Computed values

TASK run on a W vacancy near the interface of amorphous HfO2 on monolayer WSe2, 3.2 Å into the monolayer WSe2 from interface 1, at a site bonded to 6 Se (remark: one site in one model; a metastable level in HSE06; the carrier is trapped on other atoms nearby; not converged with the cell's size; the same calculation in HSE06 missed its lab check) finished: transition level above valence band of monolayer WSe2 (-2/-3) = 1.24 eV
r2SCAN+rVV10 run on interstitial H near the interface of h-BN on monolayer WSe2, 3.3 Å into the h-BN from interface 2, bonded to 1 N at charge +1, bonded to 2 B at charge -1 (remark: one site in one model; a metastable level in HSE06; includes a wider rearrangement of the stack; not converged with the cell's size; the same calculation in HSE06 missed its lab check) finished: transition level above valence band of monolayer WSe2 (0/-1) = 0.50 eV